Computed values

optB88-vdW//r²SCAN+rVV10 run on amorphous SiO2 with 4.1 OH per nm², reaction OH* + Hacac → acac* + H2O (Hacac = acetylacetone (enol)), 1.45 nm² cell (remark: not checked against measurements; one patch of a glass that a learned potential made; the slab has a lower form) finished: reaction energy from the separated reactants to the adsorbed products = -0.13 eV, E(separated products) − E(separated reactants) = 0.32 eV, product desorption energy = 0.45 eV
r²SCAN + defect scattering theory run on hexagonal elemental ruthenium (P6_3/mmc, No. 194), Cd at a substitutional site (Cd_Ru) finished: orientationally averaged specific residual resistivity (dilute limit) = 6.38 μΩ cm per at.%, Δρ0,a/c in the dilute limit = 6.92 μΩ cm per at.%, c-axis residual resistivity per atomic percent in the dilute limit = 5.31 μΩ cm per at.%
r²SCAN ΔSCF on HSE06 geometries run on Si3N4 on Si(111), mean line of the regular N atoms inside the amorphous Si3N4 in a stack (remark: one small model of the interface) finished: N 1s peak position in binding energy (zero at the Si VBM, one-point experimental calibration) = 397.45 eV
r2SCAN run on amorphous InGaZnO4, Ga atom (bonded to 4 O; 2.36 Å from the defect) at an O vacancy (charge +2; the missing O was bonded to 1 In, 1 Ga and 1 Zn; nearest metals In at 2.1 Å, Zn at 2.2 Å, Ga at 2.4 Å, Zn at 2.9 Å and Zn at 3.0 Å) (remark: not checked against measurements; a learned potential made the glass; without the cell's charged background, about 0.2 eV higher per unit of positive charge; with the core hole its sign may differ) finished: initial-state ΔBE(Ga 1s) vs. the Ga mean in the defect-free film = 0.03 eV, defect-induced initial-state shift in the Ga 1s binding energy of the same atom = 0.23 eV